EAM (force field) predicts that Pd₇Ta [I4/mmm] (remark: without LO-TO splitting) has an ω_max(Γ) of 208 cm^-1.
PET-OMat-S (machine-learned potential) predicts that B₆NbTa₂ [R3̄m] (remark: without LO-TO splitting) has an ω_max(Γ) of 801 cm^-1.
SevenNet-l3i5 (machine-learned potential) predicts that Ir₃Ni₂Pt [P3m1] (remark: without LO-TO splitting) has an ω_max(Γ) of 271 cm^-1.
MACE-MPA-0 (machine-learned potential) predicts that AgRu₈ [I4/mmm] (remark: without LO-TO splitting) has an ω_max(Γ) of 182 cm^-1.
rVV10 predicts that Mo₂Se₆V [P3̄1m] (remark: without LO-TO splitting) has an ω_max(Γ) of 311 cm^-1.
DFT (PBEsol) gives AlMgNbOs [F4̄3m] (remark: without LO-TO splitting) an ω_max(Γ) of 367 cm^-1.
PET-OMAD-S (machine-learned potential) gives In5GaN2As4 [Cm] (remark: without LO-TO splitting) an ω_max(Γ) of 485 cm^-1.
PET-OMat-S (machine-learned potential) gives Ge₂LaNiRu [P4/nmm] (remark: without LO-TO splitting) an ω_max(Γ) of 259 cm^-1.
SevenNet-0 (machine-learned potential) predicts that InNi₅ [P6̄2m] (remark: without LO-TO splitting) has an ω_max(Γ) of 275 cm^-1.
PET-OMat-S (machine-learned potential) gives ordered Cr₂In₀.₅Ga₀.₅ [P4/nmm] (remark: without LO-TO splitting) an ω_max(Γ) of 298 cm^-1.
PET-OMAD-S (machine-learned potential) predicts that In₂N₄SnZn [Pm] (remark: without LO-TO splitting) has an ω_max(Γ) of 606 cm^-1.
DFT (PBEsol) predicts that Pt₂Si₂TiZr [P4̄m2] (remark: without LO-TO splitting) has an ω_max(Γ) of 352 cm^-1.
MACE-MPA-0 (machine-learned potential) predicts that Ge₆Se₅Te [C2/m] (remark: without LO-TO splitting) has an ω_max(Γ) of 188 cm^-1.
PET-MAD-S 1.6 (machine-learned potential) predicts that Ag₂Ga₂La [I4/mmm] (remark: without LO-TO splitting) has an ω_max(Γ) of 210 cm^-1.
EAM (force field) predicts that Fe₂Ni₄Pt [Imm2] (remark: without LO-TO splitting) has an ω_max(Γ) of 296 cm^-1.
SevenNet-l3i5+D3(BJ) (machine-learned potential) gives BaBiLiSSe₂ [Cmcm] (remark: without LO-TO splitting) an ω_max(Γ) of 311 cm^-1.
EAM (force field) gives Cu₃Ta [Fm3̄m] (remark: without LO-TO splitting) an ω_max(Γ) of 228 cm^-1.
PET-OMat-S (machine-learned potential) gives Co₃Ga₄Mn [P4/mmm] (remark: without LO-TO splitting) an ω_max(Γ) of 248 cm^-1.
EAM (force field) predicts that Co₂CuTi₃ [P4/mmm] (remark: without LO-TO splitting) has an ω_max(Γ) of 270 cm^-1.
DFT (PBEsol) gives hcp ruthenium (remark: without LO-TO splitting) an ω_max(Γ) of 267 cm^-1.
PET-MAD-S 1.6+D3(BJ) (machine-learned potential) gives AsITe [P3m1] (remark: without LO-TO splitting) an ω_max(Γ) of 215 cm^-1.
r2SCAN+D3(BJ) gives C3H6NSb [C2/c] (at 3 GPa) (remark: without LO-TO splitting) an ω_max(Γ) of 3206 cm^-1.
r2SCAN meta-GGA gives CoCu2In3 [P-3m1] (remark: without LO-TO splitting) an ω_max(Γ) of 173 cm^-1.
DFT (PBEsol) predicts that ordered ZrGa₀.₇₅Al₀.₂₅ [Pmm2] (remark: without LO-TO splitting) has an ω_max(Γ) of 364 cm^-1.
r2SCAN+D3(BJ) gives C₁₀H₆Tl₂F₄N₄ [C2/m] (remark: without LO-TO splitting) an ω_max(Γ) of 3327 cm^-1.
PET-OMat-S (machine-learned potential) predicts that NiCr2TiO6 [R3] (remark: without LO-TO splitting) has an ω_max(Γ) of 664 cm^-1.
DFT (PBEsol) gives Cu₂Nb [Immm] (remark: without LO-TO splitting) an ω_max(Γ) of 232 cm^-1.
MACE-MPA-0 (machine-learned potential) gives Al₂CaP₂ [P6₃/mmc] (remark: without LO-TO splitting) an ω_max(Γ) of 403 cm^-1.
DFT (PBEsol) gives Hg4ZnSeTe4 [Cm] (remark: without LO-TO splitting) an ω_max(Γ) of 201 cm^-1.
r2SCAN meta-GGA predicts that SScSe [P1̄] (remark: without LO-TO splitting) has an ω_max(Γ) of 306 cm^-1.
HSE06+D3(BJ) predicts that C₄H₅N₃O₅ [P1̄] (remark: without LO-TO splitting) has an ω_max(Γ) of 3706 cm^-1.
EAM (force field) predicts that NiPd₆ [C2/m] (remark: without LO-TO splitting) has an ω_max(Γ) of 208 cm^-1.